Computed values

| Compound | Symmetry | Theory | Enthalpy of formation [eV/atom] |
|---|---|---|---|
| SrInI$_3$ | Cmcm | r2SCAN+rVV10 | -1.35 |
| Lu$_3$AlO$_6$ | Cmc2$_1$ | r²SCAN | -3.71 |
| BaYFe2O5 | Pmma | HSE | -2.52 |
| Zr$_8$C$_2$N | C2/m | r²SCAN | -0.69 |